formula & system & functional & remark & a$_{iso}$(²⁷Al) [MHz] & ²⁷Al dipolar hyperfine coupling b (A$_∥$ = a$_{iso}$ + 2b) [MHz] \\
\hline
wurtzite aluminum nitride & complex of silicon on the aluminum site and an aluminum-site vacancy, charge -1, spin 1/2, about C1 symmetry, nucleus: Al with 4 N at 1.86 to 1.89 Å, 1.88 Å from the atom with the most spin & PBEsol on HSE06 geometries & the isotropic part lacks core polarization & -18.5 & 1.07 \\